Within HSE06 hybrid DFT, CoNi2Al (P4/mmm) is found to have a near-Fermi-level density of states (DOS, window half-width ≈ 0.2 eV) of 0.306 states/eV per atom, an electron spin polarization in an energy window around EF of -27.09 % and a max. atomic spin moment ms of 1.852 μB.
Within HSE06 hybrid DFT, ReAu3Cu (C2/c) is found to have a near-Fermi-level density of states (DOS, window half-width ≈ 0.2 eV) of 0.260 states/eV per atom, an electron spin polarization in an energy window around EF of 25.93 % and a max. atomic spin moment ms of 2.200 μB.
Within OFR2, Fe7Al2 (P-3m1) (at 10 GPa) is found to have a near-Fermi-level density of states (DOS, window half-width ≈ 0.2 eV) of 0.749 states/eV per atom, an electron spin polarization in an energy window around EF of -20.70 % and a max. atomic spin moment ms of 2.256 μB.
Within DFT (PBEsol), Ni3Sn4 (C2/m) (-2.4% uniaxial strain along [100]) (remark: doubtful: the average over energy may be far from the value at the Fermi level itself, and can even change the other way) is found to have a near-Fermi-level density of states (DOS, window half-width ≈ 0.2 eV) of 0.403 states/eV per atom.
Within DFT-LDA, VCoGe (I4mm) is found to have a near-Fermi-level density of states (DOS, window half-width ≈ 0.2 eV) of 0.710 states/eV per atom and a mean Fermi speed of 1.938 10⁵ m/s.
LuPtC2 (P4/nmm) was studied in DFT (PBEsol), where its near-Fermi-level density of states (DOS, window half-width ≈ 0.2 eV) equals 0.265 states/eV per atom.
Within rVV10, Zr2Al3 (Fdd2) (-3% biaxial strain in the (001) plane, other dimensions held) is found to have a near-Fermi-level density of states (DOS, window half-width ≈ 0.2 eV) of 0.546 states/eV per atom, an elastic strain energy of 30.66 meV/atom and a mean in-plane stress (negative in compression) of -9.453 GPa.
RuNi2Al3 (P4/mmm) was studied in MVS, where its near-Fermi-level density of states (DOS, window half-width ≈ 0.2 eV) equals 0.370 states/eV per atom.